According to HSE06, Pb₂MgSe₃ in No. 71 (biaxially strained by +3% in the (001) plane, cell otherwise fixed) has a calculated smallest valence-to-conduction band gap at the same k-point of 1.651 eV, a hole conductivity effective mass (directional harmonic mean) of 0.225 m0, an E_strain of 17.11 meV per atom and an average of the two in-plane principal stresses (tension taken as positive) of 3.260 GPa.
At the HSE06 level, Sr₄Li₄AsPBi₂ in No. 187 shows a calculated smallest valence-to-conduction band gap at the same k-point of 1.480 eV.
According to HSE06, calcium squarate in No. 141 has a calculated smallest valence-to-conduction band gap at the same k-point of 5.572 eV.
At the LAK level, ZrTiNi₂Si₂ in No. 160 (fixed ZrTiPt₂Si₂ cell) shows a calculated smallest valence-to-conduction band gap at the same k-point of 1.144 eV.
According to M11, MgIn2S4 in I422 (at 4 GPa) has a calculated smallest valence-to-conduction band gap at the same k-point of 6.618 eV and an optical transition energy (median) of 11.42 eV.
According to r2SCAN, BeCd₃S₂Se₂ in No. 160 has a calculated smallest valence-to-conduction band gap at the same k-point of 1.330 eV.
At the HSE06 level, LaAuO₂ in No. 58 shows a calculated smallest valence-to-conduction band gap at the same k-point of 3.381 eV.
According to rSCAN, Mg₂WMoN₄ in No. 187 has a calculated smallest valence-to-conduction band gap at the same k-point of 1.702 eV.
According to PBEsol, K₃SbO₄ in No. 44 has a calculated smallest valence-to-conduction band gap at the same k-point of 2.329 eV.
According to r2SCAN, LaAlS₃ in No. 167 (+1.5% uniaxial strain parallel to [11̄00]) has a calculated smallest valence-to-conduction band gap at the same k-point of 1.772 eV.
At the r2SCAN level, CdGeTeO6 in P312 shows a calculated smallest valence-to-conduction band gap at the same k-point of 3.092 eV.
According to HSE06, BaRuO₄ in No. 141 (fixed CaRuO₄ cell) has a calculated smallest valence-to-conduction band gap at the same k-point of 2.484 eV, a highest spin magnetic moment among all atomic sites of 1.096 μB and an optical transition energy (median) of 8.078 eV.
At the GW (G₀W₀@PBEsol) level, BaAl2Hf2O8 in P-3 (on the lattice of BaAl2Ti2O8) shows a calculated smallest valence-to-conduction band gap at the same k-point of 6.340 eV.
According to LDA, Ga₃BP₄ in No. 38 has a calculated smallest valence-to-conduction band gap at the same k-point of 0.824 eV.
According to HSE06, ScSeS in No. 2 has a calculated smallest valence-to-conduction band gap at the same k-point of 2.052 eV.
At the HSE06@PBE level, Hf₂MoWO₁₀ in No. 6 shows a calculated smallest valence-to-conduction band gap at the same k-point of 2.819 eV.